First-principles data

Q: What does r²SCAN+rVV10 give for SrRuFeO6 (P312)?
A: The maximum local spin moment is 2.487 μ_B.

Task: estimate the MACE-MPA-0 (machine-learned potential) result for YSiO (R-3m).
Answer: isotropic shear modulus μ (Hill approximation) 56.20 GPa, Hill-averaged Young's modulus 141.9 GPa, elastic stiffness c11 181.7 GPa, elastic stiffness c12 79.66 GPa, elastic stiffness c13 48.78 GPa and elastic stiffness c33 181.6 GPa

Q: What does r2SCAN give for Ta3Mo (P21/m)?
A: The computed band-gap energy is 0.00 eV.

Q: What does LDA give for a (10-10) slab of ScZr2Zn6 (~13 Å slab cut parallel to {11-20} of the hexagonal parent structure, with Mg occupying the outermost Zn sites)?
A: The mean density of states in a window of roughly ±0.2 eV centred on EF is 0.871 states/eV per atom.

Q: What does MVS give for a neutral Al-on-As antisite (next to 6 In) in In3AlAs4 (R-3m) (32-atom cell)?
A: The mean density of states in a window of roughly ±0.4 eV centred on EF is 0.319 states/eV per atom.

Q: What does r2SCAN give for Al7NAs6 (R3)?
A: The unit cell dimension a is 10.22 angstrom and the c is 9.493 angstrom.

Task: estimate the mBEEF result for Ca2SiTe4 (Cmmm).
Answer: average volume per atom 34.9 Å3/atom

Q: What does r2SCAN give for the (100) surface of Zr2BN (Cmcm) (8.3 Å film)?
A: The mean nearest-neighbour (NN) spacing is 2.091 angstrom, the slab thickness between the outermost nuclei is 6.967 angstrom and the min. internuclear distance is 1.763 angstrom.

Task: estimate the SCAN+rVV10 result for the (10-10) surface of Y3Rh2PdIn3 (P-62m) (6.5 Å film).
Answer: mean density of states in a window of roughly ±0.2 eV centred on EF 0.671 states/eV per atom

Q: What does r2SCAN give for V_{Cd}^0 (site 5 of 7) in Cd7SnS2Se6 (P1) (32 atoms per supercell, pure elements as reference)?
A: The defect formation enthalpy ΔHf is 1.46 eV.

Task: estimate the r2SCAN result for Ta3Nb5 (110) (P4/mmm) (4.6 Å thick).
Answer: mean nearest-neighbour (NN) spacing 2.689 angstrom, slab thickness between the outermost nuclei 2.376 angstrom and min. internuclear distance 2.688 angstrom

Task: estimate the r2SCAN result for Pd3Ge (010) (Pnma) (11.6 Å thick).
Answer: E_vac − EF 4.45 eV